Crystal & Symmetry & Case & Theory & Remark & Electron effective mass [m_e] \\
\hline
ordered Sc$_{0.5}$In$_{0.5}$N & C2/m & - & PBEsol & doubtful & 0.41 \\
monoclinic HfO2 & P21/c & - & LDA & - & 1.27 \\
Bi$_5$Sb$_3$Se$_{12}$ & Pm & sheared by +3.6% between the [100] and [010] axes & r²SCAN+D3(BJ) & - & 0.36 \\
HfSiC$_2$ & P3m1 & - & GLLB-SC & doubtful & 0.85 \\